Pd4Zn2AgSn [P4/mmm] was studied in r2SCAN+SOC, where its formation energy per atom equals -0.4 eV/atom. Ca2MoInN [P4/mmm] was studied in optB86b-vdW (remark: doubtful: it includes the strain energy of another functional's geometry), where its formation energy per atom equals -0.5 eV/atom. Within r2SCANh, Mg4ZnO5 [R-3m] is found to have a calculated E_gap of 5.2 eV. V8NiPd [Cmmm] was studied in rev-vdW-DF2, where its density of electronic states g(E) within roughly 0.4 eV on either side of the Fermi level equals 1.339 states/eV per atom. Within DFT (LDA), BaSr2MgO [P4/mmm] is found to have a lowest optical-branch frequency at the BZ center (negative for an imaginary mode) of 52.99 cm^-1. Within r2SCAN+rVV10, NbSTe [P3m1] (at the lattice parameters of VSTe) is found to have a nearest-neighbor distance averaged over all atoms of 2.571 Å and an average nearest-neighbor distance at the 3-coordinate Nb site of 2.458 Å. Within DFT (r2SCAN), Cs2PoCl6 [Fm-3m] is found to have a mass density of 3.774 g cm⁻³, a nearest-neighbor distance averaged over all atoms of 2.869 Å, a length of lattice vector a of 10.66 Å and an average distance from Cl to the nearest atom of 2.612 Å. As measured, it has a density of 3.82 g/cm³ (face-centered cubic) and a = 10.59 Å (face-centered cubic). RbTaOBr4 [C2] was studied in rVV10, where its K0 equals 21 GPa. Hf3TiO8 [C2/m] was studied in DFT-PBEsol (remark: doubtful: two programs disagree under PBEsol), where its lattice thermal conductivity (κxx + κyy + κzz)/3 at room temperature equals 6.499 W/(m K) and its directionally averaged lattice thermal conductivity at room temperature without isotope scattering equals 6.513 W/(m K). Within PET-MAD-S 1.6 (machine-learned potential), GaNbO4 [I-4] (remark: without LO-TO splitting) is found to have a maximum zone-center phonon frequency (no LO-TO splitting) of 998 cm^-1. YLaRu2Sn2 [P4mm] (at the lattice parameters of CaLaRu2Sn2) was studied in DFT (r2SCAN), where its density of electronic states g(E) within roughly 0.2 eV on either side of the Fermi level equals 0.652 states/eV per atom, its orientationally averaged unscreened plasma frequency equals 2.692 eV, its intraband plasma frequency ωp (E ∥ ab) equals 2.866 eV, its Drude plasma energy ħω_p along the c axis equals 2.307 eV, its orientationally averaged ρλ figure of merit equals 22.64 10⁻¹⁶ Ω m² and its basal-plane resistivity scaling figure of merit (ρ0λ) equals 19.40 10⁻¹⁶ Ω m². Within optB86b-vdW, Ni3In2Ge [P6/mmm] (-1.6% isotropic strain within the (11-20) plane) is found to have a density of electronic states g(E) within roughly 0.2 eV on either side of the Fermi level of 0.553 states/eV per atom. Ti2Hg [I4/mmm] was studied in rVV10 (remark: without LO-TO splitting), where its maximum zone-center phonon frequency (no LO-TO splitting) equals 246 cm^-1. KBaTi2O6 [Pmm2] was studied in MACE-MPA-0 (machine-learned potential), where its Voigt–Reuss–Hill shear modulus equals 60.30 GPa, its Young's modulus (Voigt–Reuss–Hill average) equals 151.2 GPa, its Poisson's ratio (Hill) equals 0.254, its vL (polycrystal) equals 6.218 km s⁻¹, its shear sound speed (polycrystalline) equals 3.573 km s⁻¹ and its Debye temperature (elastic) equals 503.2 K. Within DFT-PBEsol, NaCaAs [F-43m] (remark: without LO-TO splitting) is found to have a maximum zone-center phonon frequency (no LO-TO splitting) of 193 cm^-1. HfZrV10 [C2/m] was studied in hybrid DFT (HSE06), where its volume equals 15 Å³/atom.